Computed values

Calculations on interstitial copper at the 30° Shockley partial with an indium core in InP [#216] (Burgers vector 1/6⟨112⟩, line along ⟨110⟩, glide plane (111), core structure: glide set, with its core atoms paired along the line, one defect per 16.7 Å of line) with r²SCAN (remark: this method missed its lab check in Si; includes the potential of a charged line, which depends on the cell) yield a segregation energy to the dislocation with E_F at VBM + 0.56 eV, sign chosen so that positive means attraction of 0.42 eV and a segregation energy to the dislocation with E_F at VBM + 1.01 eV, sign chosen so that positive means attraction of 0.42 eV.
With HSE06 on r2SCAN geometries, we obtain for interstitial silver atom at a 90° Shockley partial dislocation in Si [#227] (Burgers vector 1/6⟨112⟩, line along ⟨110⟩, glide plane (111), core structure: glide set, with the double-period reconstruction, one defect per 15.4 Å of line) (remark: the same calculation in r2SCAN missed its lab check) a defect–dislocation binding energy for q = +1, positive for attraction of 1.00 eV.
With r2SCAN on PBEsol geometries, we obtain for interstitial B at the prismatic ⟨a⟩ edge dislocation in Zr [P63/mmc] (Burgers vector 1/3⟨11-20⟩, line along [0001], glide plane (1-100), one defect per 10.2 Å of line) (remark: this method missed its lab check in other metals) a defect–dislocation binding energy, positive for attraction of 0.20 eV.
With dielectric-dependent r2SCAN hybrid on r2SCAN geometries, we obtain for C_As at the As core of the 30° Shockley partial dislocation in AlAs [#216] (Burgers vector 1/6⟨112⟩, line along ⟨110⟩, glide plane (111), core structure: glide set, with its core atoms paired along the line, one defect per 16.1 Å of line) (remark: the same calculation in r2SCAN missed its lab check in Si; includes the potential of a charged line, which depends on the cell) a defect–dislocation binding energy for q = -1, positive for attraction of 0.66 eV.
Calculations on interstitial Si at the C core of the 90° Shockley partial in SiC [F-43m] (Burgers vector 1/6⟨112⟩, line along ⟨110⟩, glide plane (111), core structure: glide set, with the double-period reconstruction, one defect per 12.3 Å of line) with r²SCAN (remark: this method missed its lab check in Si; an electronic state is unsure) yield a binding energy to the dislocation (positive = attractive) for a mid-gap Fermi level, charge state +1 at the core and +3 in the bulk of 5.30 eV, a defect–dislocation binding energy for q = +2, positive for attraction of 5.51 eV, a defect–dislocation binding energy for q = +1, positive for attraction of 6.34 eV and a defect–dislocation binding energy for q = 0, positive for attraction of 6.36 eV.
Calculations on Te on As's site at the perfect screw dislocation in GaAs [F-43m] (Burgers vector 1/2⟨110⟩, line along ⟨110⟩, core structure: glide set, reconstructed with a double period, one defect per 16.0 Å of line) with r²SCAN (remark: this method missed its lab check in Si) yield a segregation energy to the dislocation with E_F at VBM + 0.14 eV, sign chosen so that positive means attraction of 0.35 eV and a segregation energy to the dislocation with E_F at VBM + 0.79 eV, sign chosen so that positive means attraction of 0.72 eV.
Calculations on interstitial Pd at the perfect screw dislocation in Ge [Fd-3m] (Burgers vector 1/2⟨110⟩, line along ⟨110⟩, core structure: glide set, reconstructed with a double period, one defect per 16.1 Å of line) with HSE06 on r2SCAN geometries (remark: the same calculation in r2SCAN missed its lab check in Si; an electronic state is unsure) yield a segregation energy to the dislocation with E_F at VBM + 0.17 eV, sign chosen so that positive means attraction of 1.15 eV and a segregation energy to the dislocation with E_F at VBM + 0.42 eV, sign chosen so that positive means attraction of 1.15 eV.
With PBEsol, we obtain for substitutional Si on the Ta site at the 1/2⟨111⟩ 71° mixed dislocation in Ta [#229] (b = 1/2⟨111⟩, line direction ⟨111⟩, slip plane (110), defect spacing of 8.5 Å along the line) (remark: the same calculation in r2SCAN missed its lab check) a defect–dislocation binding energy, positive for attraction of 1.14 eV.
With dielectric-dependent r2SCAN hybrid on r2SCAN geometries, we obtain for Cd_B at the B core of the 30° Shockley partial dislocation in BAs [#216] (Burgers vector 1/6⟨112⟩, line along ⟨110⟩, glide plane (111), core structure: glide set, with its core atoms paired along the line, one defect per 13.5 Å of line) (remark: the same calculation in r2SCAN missed its lab check in Si; includes the potential of a charged line, which depends on the cell) a defect–dislocation binding energy for q = -1, positive for attraction of 1.04 eV.
With HSE06 on r2SCAN geometries, we obtain for Be_Al at the Al core of the 30° Shockley partial dislocation in AlSb [#216] (Burgers vector 1/6⟨112⟩, line along ⟨110⟩, glide plane (111), core structure: glide set, with its core atoms paired along the line, one defect per 17.5 Å of line) (remark: the same calculation in r2SCAN missed its lab check in Si; only the best place tried, as it's hardly bound or is repelled; includes the potential of a charged line, which depends on the cell) a defect–dislocation binding energy for q = -1, positive for attraction of -0.10 eV.
With dielectric-dependent r2SCAN hybrid on r2SCAN geometries, we obtain for O on N's site at the threading edge (a-type) dislocation in GaN [P63mc] (Burgers vector 1/3⟨11-20⟩, line along [0001], glide plane (1-100), core structure: 8 ring, one defect per 10.4 Å of line) (remark: the same calculation in r2SCAN missed its lab check in Si; the clean core has a lower form, which was corrected for) a defect–dislocation binding energy for q = +1, positive for attraction of 1.19 eV.
With HSE06 on r2SCAN geometries, we obtain for Ni interstitial at the P core of the perfect 60° dislocation in GaP [#216] (Burgers vector 1/2⟨110⟩, line along ⟨110⟩, glide plane (111), core structure: glide set, with a 5/7 ring and a single period, one defect per 15.4 Å of line) (remark: the same calculation in r2SCAN missed its lab check in Si) a defect–dislocation binding energy for q = 0, positive for attraction of 1.34 eV.
With RPBE, we obtain for Ti on Co's site at the prismatic ⟨a⟩ edge dislocation in Co [P63/mmc] (Burgers vector 1/3⟨11-20⟩, line along [0001], glide plane (1-100), one defect per 8.2 Å of line) (remark: the same calculation in r2SCAN missed its lab check in other metals) a defect–dislocation binding energy, positive for attraction of 0.90 eV.
Calculations on the Nb vacancy at the 1/2⟨111⟩ screw dislocation in Nb [Im-3m] (Burgers vector 1/2⟨111⟩, line along ⟨111⟩, one defect per 8.5 Å of line) with PBEsol (remark: the same calculation in r2SCAN missed its lab check in other metals) yield a defect–dislocation binding energy, positive for attraction of 0.56 eV.
With r²SCAN, we obtain for P on B's site at the P core of the 30° Shockley partial in BP [#216] (Burgers vector 1/6⟨112⟩, line along ⟨110⟩, glide plane (111), core structure: glide set, with its core atoms paired along the line, one defect per 12.8 Å of line) (remark: this method missed its lab check in Si) a segregation energy to the dislocation with E_F at VBM + 0.15 eV, sign chosen so that positive means attraction of 0.22 eV and a segregation energy to the dislocation with E_F at VBM + 1.15 eV, sign chosen so that positive means attraction of 1.56 eV.
With HSE06 on r2SCAN geometries, we obtain for interstitial copper at the 30° Shockley partial with an cadmium core in CdTe [#216] (Burgers vector 1/6⟨112⟩, line along ⟨110⟩, glide plane (111), core structure: glide set, unreconstructed, one defect per 18.5 Å of line) (remark: the same calculation in r2SCAN missed its lab check in Si; includes the potential of a charged line, which depends on the cell) a defect–dislocation binding energy for q = +1, positive for attraction of 0.07 eV.
Calculations on Fe substituting for Ga at the Sb core of a 90° Shockley partial in GaSb [#216] (Burgers vector 1/6⟨112⟩, line along ⟨110⟩, glide plane (111), core structure: glide set, with the double-period reconstruction, one defect per 17.3 Å of line) with r²SCAN (remark: this method missed its lab check in Si; includes the potential of a charged line, which depends on the cell) yield a defect–dislocation binding energy for q = -1, positive for attraction of 0.60 eV.
With RPBE on PBEsol geometries, we obtain for the N interstitial at a ⟨100⟩ edge dislocation in W [#229] (dislocation with b = ⟨100⟩ lying along ⟨011⟩ in the (011) slip plane, defect–image distance 8.9 Å along the line) (remark: the same calculation in r2SCAN missed its lab check) a defect–dislocation binding energy, positive for attraction of 3.15 eV.
Calculations on interstitial N at the ⟨a+c⟩ mixed TD in AlN [#186] (b = (1/3)⟨11-23⟩, u = [0001], gliding on (1-100), lowest-energy core of those found, linear defect density 1/(10.0 Å)) with dielectric-dependent r2SCAN hybrid on r2SCAN geometries (remark: the same calculation in r2SCAN missed its lab check in Si; the core shifts or is rebuilt, so it depends on the defects' spacing; may not be converged with the cell's size) yield a defect–dislocation binding energy for q = -1, positive for attraction of 4.93 eV.
Calculations on interstitial H at the Frank partial of interstitial type in C [Fd-3m] (Burgers vector 1/3⟨111⟩, line along ⟨110⟩, fault plane (111), core structure: 5/7 ring, with every atom fourfold, one defect per 10.1 Å of line) with r²SCAN (remark: this method missed its lab check in Si) yield a defect–dislocation binding energy for q = 0, positive for attraction of 3.93 eV, a defect–dislocation binding energy for q = +1, positive for attraction of 3.16 eV and a defect–dislocation binding energy for q = -1, positive for attraction of 4.81 eV.
With r2SCAN on PBEsol geometries, we obtain for B_i at the 1/2⟨110⟩ 60° dislocation in Au [#225] (b = 1/2⟨110⟩, line direction ⟨110⟩, slip plane (111), defect spacing of 8.7 Å along the line) (remark: this method missed its lab check in other metals) a defect–dislocation binding energy, positive for attraction of 0.43 eV.
With r²SCAN, we obtain for interstitial fluorine at the 30° Shockley partial with an aluminum core in AlP [#216] (Burgers vector 1/6⟨112⟩, line along ⟨110⟩, glide plane (111), core structure: glide set, with its core atoms paired along the line, one defect per 15.5 Å of line) (remark: this method missed its lab check in Si; includes the potential of a charged line, which depends on the cell) a segregation energy to the dislocation with E_F at VBM + 1.04 eV, sign chosen so that positive means attraction of 0.21 eV and a segregation energy to the dislocation with E_F at VBM + 1.85 eV, sign chosen so that positive means attraction of 0.21 eV.
With r²SCAN, we obtain for cadmium on the zinc site at the undissociated basal-plane screw dislocation in ZnO [#186] (Burgers vector 1/3⟨11-20⟩, line along ⟨11-20⟩, core structure: shuffle set, in the middle of a six-membered ring, one defect per 12.9 Å of line) (remark: this method missed its lab check in Si) a segregation energy to the dislocation with E_F at VBM + 0.01 eV, sign chosen so that positive means attraction of 0.53 eV and a segregation energy to the dislocation with E_F at VBM + 1.19 eV, sign chosen so that positive means attraction of 0.53 eV.